{"compound": "IrNi3B2", "space_group": "C2/m", "system": "(110) surface, 10.1 Å film", "method": "DFT-PBEsol", "E_surf [J/m^2]": 2.59}